| crystal | symmetry | functional | bandgap difference (lowest direct − fundamental, DD-r2SCANH) [eV] |
|---|---|---|---|
| rock-salt SrSe | Fm-3m | DD-r²SCANH with spin-orbit coupling | 0.65 |
| w-aluminum nitride | - | DD-r²SCANH | 0.00 |